According to HSE06-D3(BJ)//r2SCAN+rVV10, the reaction O-H* + Hf(NEtMe)4 → O-Hf(NEtMe)3* + HNEtMe (Hf(NEtMe)4 = tetrakis(ethylmethylamido)hafnium) at a full inhibitor layer of ethanol (bound by EtOH + OH* → C2H5O* + H2O; 5.9 per nm²) on OH-terminated amorphous HfO2 (6.7 OH nm⁻²) (surface cell area 1.19 nm²) (remark: not checked against measurements; a lower path may exist; from a constrained structure, not a true saddle; one patch of a glass that a learned potential made) has a TS energy relative to separated reactants of 4.55 eV and a ΔETS = ETS(with inhibitor) − ETS(without inhibitor), best site on each surface of 6.74 eV.